Compound & Symmetry & Functional & Result \\
\hline
monoclinic CdBF5 & #15 & r2SCAN shifted to the HSE06 gap & refractive index at long wavelengths 1.39; electronic permittivity 1.93; refractive index at 589 nm 1.39; birefringence at long wavelengths 0.026; birefringence at 589 nm 0.028; Abbe number 96 \\
Pd15AuIn4 & P4/mmm & r2SCAN meta-GGA & interband ε2 (0.5 eV) 115; interband ε2 (0.75 eV) 68; interband ε2 (1 eV) 34; interband ε2 (1.25 eV) 25; interband ε2 (1.5 eV) 22; interband ε2 (2 eV) 21 \\